First-principles data

reaction H2* → 2 H* on Ru(0001) precovered with 1.3 chd per nm², 1.59 nm² cell, chd: 1,3-cyclohexadiene; rev-vdW-DF2 (remark: the search may have missed a lower arrangement of the layer); hydrogen–hydrogen distance in the transition structure (bond being broken) 1.12 Å; abs(ν_imag) at the TS, rigid slab 668 cm⁻¹; net QTAIM charge on the adsorbate in the transition state -0.14 e; zero-point energy correction to the forward activation energy -0.06 eV
reaction H2* → 2 H* on Si-terminated tetragonal MoSi2(112) precovered with 3.2 CH per nm², lateral cell area: 1.24 nm²; rev-vdW-DF2 (remark: the surface itself rearranges); hydrogen–hydrogen distance in the transition structure (bond being broken) 0.93 Å; abs(ν_imag) at the TS, rigid slab 679 cm⁻¹; net QTAIM charge on the adsorbate in the transition state -0.23 e; zero-point energy correction to the forward activation energy -0.03 eV
splitting of an adsorbed H2 molecule into 2 H adatoms on Cl-precovered Rh(111), Cl coverage 4.0 nm⁻², lateral cell area: 1.01 nm²; rev-vdW-DF2; hydrogen–hydrogen distance in the transition structure (bond being broken) 1.19 Å; abs(ν_imag) at the TS, rigid slab 704 cm⁻¹; net QTAIM charge on the adsorbate in the transition state 0.01 e
the reaction H2* → 2 H* on Ir(111) precovered with 2.5 (MeCp) per nm², 1.61 nm² cell; rev-vdW-DF2 (remark: the saddle is mainly another motion than the bond's breaking); hydrogen–hydrogen distance in the transition structure (bond being broken) 0.78 Å; abs(ν_imag) at the TS, rigid slab 451 cm⁻¹; net QTAIM charge on the adsorbate in the transition state -0.01 e; zero-point energy correction to the forward activation energy 0.03 eV